Calculated properties

compound & case & method & remark & binding energy to the surface (negative if bound) [eV] \\
\hline
AlMe3 adsorbed on α-cristobalite SiO2(101) with 4.9 OCH3 per nm² & molecularly adsorbed at 0.61 per nm² & RPA@PBEsol//r2SCAN+rVV10 & not checked against measurements; counts from the monomer, though the vapour can be largely dimers; at best metastable, as a reacted form is lower in r2SCAN+rVV10 & -0.82 \\
HfCp(NMe2)3 adsorbed on Si(100)-(2×1), with one Cl on each dimer atom & coverage 0.85 per nm², intact & HSE06-D3//r2SCAN+rVV10 & not checked against measurements; the gap nearly closes, so it's sensitive to the cell and method & -0.67 \\
HCl on fluorinated α-Al2O3(1-102) with a terminal F coverage of 8.2 nm⁻² and a bridging F coverage of 8.2 nm⁻² & molecularly adsorbed at 0.82 per nm² & ωB97M-V//r2SCAN+rVV10 & not checked against measurements; the surface is metastable, as it has a lower form & -0.25 \\
adsorbed TiCl4 on a hydroxylated monoclinic HfO2(-111) slab with 2.3 terminal OH, 2.3 bridging OH and 2.3 H2O per square nanometre & molecularly adsorbed at 0.76 per nm² & ωB97M-V//r2SCAN+rVV10 & not checked against measurements; partly dissociated, with a bond stretched by over 18%; a bond of the surface opens & -2.39 \\